DFT results

- L10 VIr [P4/mmm], As substituting for V, 1 in 16: r²SCAN+SOC DOS within ~0.4 eV of EF 0.924 states/eV per atom
- monoclinic Y3Ag4InS8 [C2/m], Hg_Ag defect (site 1 of 3), 1 out of 8: HSE06 (remark: doubtful) net magnetic moment of the simulation cell (spin only) 0.000 μ_B, max. atomic spin moment ms 0.000 μ_B
- rhombohedral Ni4Ga3Ge [R3], N_i (q = 0) defect, 32-atom supercell, elemental reference states: r²SCAN E_form 2.97 eV
- tetragonal NaCd2InS4 (100) [I-42m], slab thickness = 15.1 Å: HSE06 mean NN distance 2.489 Å, vertical distance between the film's topmost and bottommost nuclei 15.07 Å, minimum atomic pair distance r_min 2.389 Å
- hexagonal BaCo2Ga9 [P6/mmm], V_Ga (q = 0) defect (10-fold site), 24-atom supercell, elemental reference states: SG4 (remark: doubtful: it includes the strain energy of another functional's geometry) E_form 1.62 eV
- trigonal Cd2HgSe2Te (11-20) [P3m1], slab thickness = 6.6 Å: PBEsol EA 4.13 eV
- Ni4Cu4Zn [I4/mmm]: LDA (remark: doubtful: it includes the strain energy of another functional's geometry) formation enthalpy -0.04 eV per atom
- Ca2IrNiO6 [C2/m], Pt substituting for Ir, 1 in 4: r²SCAN a-axis length 9.411 Å, lattice constant b 5.390 Å, lattice parameter c 5.468 Å, average of the 6 shortest interatomic distances from the doping site 1.994 Å, volumetric strain based on volume per atom -0.007 %
- PtTeSe4 [C2/m], sheet, 1 layer: SevenNet-l3i5 (machine-learned potential) (remark: doubtful: it includes the strain energy of another functional's geometry) formation enthalpy -0.18 eV per atom
- VMn3Te8, nanosheet: GAM (remark: doubtful: the moment doesn't fit the electron count, so bands are partly filled on this k-mesh) computed E_LUMO − E_HOMO 0.000 eV
- monoclinic Ga2Si2O7 [C2/m]: PBEsol formation enthalpy -2.41 eV per atom
- monoclinic Sc3Cu2Al7 [C2/m], Ge_Al defect (6-fold site), 1 out of 21: LDA DOS within ~0.4 eV of EF 0.400 states/eV per atom